Simulation summary

Calculations on ruthenium substituted for molybdenum at the (112)[1-10] symmetrical tilt grain boundary in C11b-structured MoSi2 (solute coverage of one atom per 0.82 nm²) with RPBE (remark: not checked against measurements) yield a min E_seg vs. substitutional solute in bulk MoSi2 (E_seg < 0: segregation favored) of -0.31 eV.